Calculated properties

* orthorhombic LaBiF₆ (lanthanum bismuth fluoride) (Amm2, no. 38), n-type carriers: r2SCAN + SOC thermopower at 900 K for a doping level of 1e+18 cm⁻³ -736 uV/K, thermopower at 900 K for a doping level of 1e+19 cm⁻³ -537 uV/K, thermopower at 900 K for a doping level of 1e+20 cm⁻³ -340 uV/K, thermopower at 900 K for a doping level of 1e+21 cm⁻³ -158 uV/K